First-principles data

tetragonal Cr₅Si₃ [I4/mcm, #140], dilute As impurity by r²SCAN (remark: it replaces Si) => heat of solution at saturation 0.84 eV, change of volume 3.9 Å³ per solute atom
wurtz-stannite Li₂CdSiS₄, In(Cd), defect formation energy minimized over growth conditions by r2SCAN with HSE06 band edges => formation energy with Fermi level at valence band top (charge +1) -2.04 eV, formation energy with Fermi level at valence band top (charge 0) 0.80 eV, formation energy with Fermi level at valence band top (charge -1) 3.73 eV
Cu2Al2Se3S [C2], S vacancy by r2SCAN with HSE06 band edges => emission width at 300 K (hole capture at charge -1) 0.27 eV
perovskite BiRhO₃, V(O), 8d site (0.19, 0.54, 0.67) by r2SCAN with HSE06 band edges => emission width at 300 K (hole capture at charge -1) 0.26 eV
triclinic AgOF [P1̄, #2], (111̄) surface, outermost layer AgOF, subsurface AgOF by r²SCAN => tensile surface stress averaged over directions 0.8 N/m
cubic BN [F4̄3m, #216], migration of the Ge interstitial, zinc-blende, charge state 0 by r²SCAN => migration barrier (in all three dimensions) 6.01 eV
Hf2ON2 [P1], interstitial O, in the growth that favours it most by r2SCAN with HSE06 band edges (remark: further charges may be stable) => formation energy with Fermi level in mid gap 2.31 eV
cerussite (PbCO₃), Oᵢ by HSE06 => transition level above valence band (+2/0) 0.92 eV, transition level below conduction band (+2/0) 3.70 eV, transition level above valence band (0/-2) 1.91 eV, transition level below conduction band (0/-2) 2.72 eV